Calculated properties

hydroxylated monoclinic HfO2(-111), with 2.3 terminal OH and 2.3 bridging OH per nm², F atom (in F3S; bonded to S; F-S 1.70 Å) of reacted SF4 (split into F3S (on O) and F (on Hf)), coverage 0.76 per nm²; HSE06 ΔSCF on r2SCAN+rVV10 geometries (remark: its lab check passed, but had no case like this; other products may be lower); core-level F 1s binding energy (from the vacuum level of the adsorbate-free surface, calibrated to one measured line): 689.86 eV
AlN(0001) with 75% NH₂ and 25% NH₃ on the top-layer Al sites, F atom (no bond to the surface; accepting 2 H bonds from N) of reacted ClF3 (split into ClF2 (with no bond to the surface) and F (on H)), adsorbate coverage of 1.00 per nm²; r2SCAN ΔSCF on r2SCAN+rVV10 geometries (remark: its lab check passed, but had no case like this; the slab has an unscreened polarization field; the slab's own field lowers the top's lines by roughly 0.55 eV against the substrate's; other products may be lower); core-level F 1s binding energy (from the vacuum level of the adsorbate-free surface, calibrated to one measured line): 686.81 eV
hydroxylated (0001) surface of α-Al₂O₃ with a bridging OH density of 15.3 nm⁻², F atom (in a molecule with no bond to the surface; bonded to H; accepting 2 H bonds from O, donating an H bond to O) of intact adsorbed HF, adsorbate coverage of 0.73 per nm²; PBEsol ΔSCF on r2SCAN+rVV10 geometries (remark: its lab check passed, but had no case like this); core-level F 1s binding energy (from the vacuum level of the adsorbate-free surface, calibrated to one measured line): 689.73 eV
4H-SiC(0001), with one H on each top Si atom, F atom (in ClF, which has no bond to the surface; bonded to Cl) of reacted ClF3 (split into ClF (with no bond to the surface) and 2 × F (on Si)), coverage 1.02 per nm²; HSE06 ΔSCF on r2SCAN+rVV10 geometries (remark: other products may be lower; less sure, as electrons probably drifted into a level that the hole pulls down; a charge-transfer final state, so the main line may lie higher); core-level F 1s binding energy (from the vacuum level of the adsorbate-free surface, calibrated to one measured line): 689.08 eV
bare Co(0001) surface, F atom (in F4W; bonded to W, and to Co of the surface; one of 2 alike) of the adsorbed product of the step WF5* → WF4* + F* (earlier: WF6 dissociates at its bond to F), adsorbate coverage of 1.19 per nm²; RPBE ΔSCF on r2SCAN+rVV10 geometries (remark: its lab check passed, but had no case like this; the product may have lower forms); core-level F 1s binding energy (from the Fermi level, calibrated to one measured line): 684.61 eV
GaN(0001), with NH2 on three in four of the top Ga atoms and NH3 on the rest, F atom (in C5HF6O2, which has no bond to the surface; bonded to C; one of 6 alike) of reacted hexafluoroacetylacetone (enol) (split into C5HF6O2 (with no bond to the surface) and H (on N)), coverage 0.95 per nm²; r2SCAN ΔSCF on r2SCAN+rVV10 geometries (remark: its lab check passed, but had no case like this; the slab has an unscreened polarization field; the slab's own field lowers the top's lines by roughly 0.2 eV against the substrate's; other products may be lower); core-level F 1s binding energy (from the vacuum level of the adsorbate-free surface, calibrated to one measured line): 692.08 eV
amorphous InGaZnO₄ with a surface OH density of 6.9 nm⁻², F atom (in F4Mo; bonded to Mo, and to Ga of the surface) of the adsorbed product of the step O-H* + O-MoF5* → (O)2MoF4* + HF (earlier: MoF6 binds at O-H and loses F as HF), adsorbate coverage of 0.86 per nm²; PBEsol ΔSCF on r2SCAN+rVV10 geometries (remark: its lab check passed, but had no case like this; one small patch, and a learned potential made the glass; the surface is metastable, as it has a lower form; the product may have lower forms); core-level F 1s binding energy (from the vacuum level of the adsorbate-free surface, calibrated to one measured line): 690.24 eV
bare Pt(111) surface, F atom (bonded to C; one of 6 alike) of intact adsorbed hexafluoroacetylacetone (enol), adsorbate coverage of 0.94 per nm²; RPBE ΔSCF on r2SCAN+rVV10 geometries (remark: its lab check passed, but had no case like this); core-level F 1s binding energy (from the Fermi level, calibrated to one measured line): 686.77 eV
bare TiN(100) surface, F atom (bonded to C, and to Ti of the surface) of intact adsorbed CF3, adsorbate coverage of 0.86 per nm²; r2SCAN ΔSCF on r2SCAN+rVV10 geometries (remark: its lab check passed, but had no case like this); core-level F 1s binding energy (from the Fermi level, calibrated to one measured line): 686.36 eV
bare anatase TiO2(101), F atom (in ClF2; bonded to Cl; F-Cl 1.73 Å) of reacted ClF3 (split into ClF2 (on O) and F (on Ti)), coverage 0.86 per nm²; HSE06 ΔSCF on r2SCAN+rVV10 geometries (remark: its lab check passed, but had no case like this; other products may be lower); core-level F 1s binding energy (from the vacuum level of the adsorbate-free surface, calibrated to one measured line): 689.79 eV
bare β-Si3N4(0001), F atom (bonded to Si of the surface) of reacted hexafluorobutadiene (split into C2F3 (on N and Si), C2F2 (on N and Si) and F (on Si)), coverage 0.67 per nm²; PBEsol ΔSCF on r2SCAN+rVV10 geometries (remark: its lab check passed, but had no case like this; the surface is metastable, as it has a lower form; other products may be lower); core-level F 1s binding energy (from the vacuum level of the adsorbate-free surface, calibrated to one measured line): 691.52 eV
bare Cu(111) surface, F atom (bonded to C; one of 3 alike) of intact adsorbed CF3I, adsorbate coverage of 1.14 per nm²; PBEsol ΔSCF on r2SCAN+rVV10 geometries (remark: its lab check passed, but had no case like this; a charge-transfer final state, so the main line may lie higher); core-level F 1s binding energy (from the Fermi level, calibrated to one measured line): 687.56 eV
fluorinated wurtzite ZnO(101̄0) with 11.9 F per nm², surface F atom (bonded to Zn, and to Al of the adsorbate; 0.1 Å above the adsorbate-free surface's top heavy atom) beside reacted AlCl3 (split into AlCl2 (on F and O) and Cl (on Zn)), adsorbate coverage of 0.75 per nm²; r2SCAN ΔSCF on r2SCAN+rVV10 geometries (remark: its lab check passed, but had no case like this; the surface is metastable, as it has a lower form; other products may be lower); core-level F 1s binding energy (from the vacuum level of the adsorbate-free surface, calibrated to one measured line): 692.42 eV
zinc-blende ZnS(110), with one H2S for each top Zn, a third of them split into SH and H, F atom (in F5W; bonded to W; F-W 1.88 Å) of the adsorbed product of the step S-H* + WF6 → S-WF5* + HF, coverage 0.82 per nm²; PBEsol ΔSCF on r2SCAN+rVV10 geometries (remark: its lab check passed, but had no case like this; the surface is metastable, as it has a lower form; the product may have lower forms; less sure, as electrons probably drifted into a level that the hole pulls down); core-level F 1s binding energy (from the vacuum level of the adsorbate-free surface, calibrated to one measured line): 689.16 eV
bixbyite In₂O₃ exposing an adsorbate-free (111) plane, F atom (bonded to 2 In of the surface) of reacted F2 (split into 2 × F (on In)), adsorbate coverage of 0.56 per nm²; HSE06 ΔSCF on r2SCAN+rVV10 geometries (remark: its lab check passed, but had no case like this; other products may be lower); core-level F 1s binding energy (from the vacuum level of the adsorbate-free surface, calibrated to one measured line): 688.74 eV
OH/H-terminated Ge(100)-(2×1) (one of each per dimer, all OH on the same side of the dimer row), F atom (bonded to Ge of the surface; F-surface Ge 1.80 Å) of reacted ClF3 (split into ClF (with no bond to the surface) and 2 × F (on Ge)), adsorbate coverage of 0.78 per nm²; PBEsol ΔSCF on r2SCAN+rVV10 geometries (remark: other products may be lower); core-level F 1s binding energy (from the vacuum level of the adsorbate-free surface, calibrated to one measured line): 689.33 eV
clean p(2×2)-reconstructed Si₀.₅Ge₀.₅(100) surface with asymmetric dimers, F atom (bonded to Si of the surface; F-surface Si 1.62 Å) of reacted XeF2 (split into Xe (with no bond to the surface) and 2 × F (on Si)), adsorbate coverage of 0.82 per nm²; HSE06 ΔSCF on r2SCAN+rVV10 geometries (remark: its lab check passed, but had no case like this; one random arrangement of the alloy; other products may be lower); core-level F 1s binding energy (from the vacuum level of the adsorbate-free surface, calibrated to one measured line): 689.91 eV
SiO₂ on polar-face GaN, added F atom (bonded to 1 Si at 1.68 Å and 1 Ga at 2.12 Å with an angle of 118°; 1.0 Å into the amorphous SiO2 from the interface at the Ga face (0001) of GaN) at an O vacancy with added F (charge +1; 1.0 Å into the amorphous SiO2 from the interface at the Ga face (0001) of GaN) in a stack; HSE06 ΔSCF (remark: atoms' shifts narrowly missed their lab check; one small model of the interface); core-level F 1s binding energy (from the valence band maximum of GaN, calibrated to one measured line): 685.15 eV
amorphous SiO2 on amorphous InGaZnO4 (model 2), added F atom (bonded to 1 Ga at 1.85 Å; 4.0 Å into the amorphous InGaZnO4 from the interface) at an O vacancy with added F (charge +1; 4.0 Å into the amorphous InGaZnO4 from the interface) in a stack; PBEsol ΔSCF on HSE06 geometries (remark: atoms' shifts narrowly missed their lab check; one small model of the interface; includes a wider rearrangement of the stack; atoms move off their sites); core-level F 1s binding energy (from the valence band maximum of amorphous InGaZnO4, calibrated to one measured line): 683.27 eV
amorphous SiO₂ with a surface OH density of 4.1 nm⁻², F atom (bonded to Si of the surface) of adsorbed atomic F, adsorbate coverage of 0.69 per nm²; r2SCAN ΔSCF on r2SCAN+rVV10 geometries (remark: its lab check passed, but had no case like this; one small patch, and a learned potential made the glass; the surface is metastable, as it has a lower form; a bond of the surface opens); core-level F 1s binding energy (from the vacuum level of the adsorbate-free surface, calibrated to one measured line): 693.00 eV